Calculated properties

[N12] VNbCa3O8 (space group Cm) (remark: doubtful): electron effective mass m* = 4.14 m_e
[rVV10] AlLa2SbTe6 (space group Cm) (remark: doubtful): electron effective mass m* = 0.25 m_e
[r²SCAN+SOC] AuK2Rb2ICl2 (space group P2/m): electron effective mass m* = 0.65 m_e
[HLE17] In3Ir3ZrHf2Mg3 (space group Imm2) (remark: doubtful): electron effective mass m* = 0.72 m_e
[DFT-LDA] AlAuS2 (space group R-3m): electron effective mass m* = 0.29 m_e
[r2SCAN meta-GGA] In3GaAl2Sb6 (space group Cm): electron effective mass m* = 0.04 m_e
[DFT (PBEsol)] LaAlTa2O8 (space group Cmmm) (remark: doubtful): electron effective mass m* = 5.87 m_e
[HLE17] TaInPb2O6 (space group P4/mmm) (remark: doubtful): electron effective mass m* = 0.52 m_e
[optB88-vdW] AlInMgSe2S2 (space group C2): electron effective mass m* = 0.24 m_e
[r2SCAN meta-GGA] TlNaK2I4 (space group P2/m): electron effective mass m* = 0.53 m_e
[HSE06 hybrid DFT] GaAlB2Sb3As (space group Pm) (remark: doubtful): electron effective mass m* = 0.26 m_e
[SOGGA] Li3Fr2I4Br (space group C2/m): electron effective mass m* = 0.28 m_e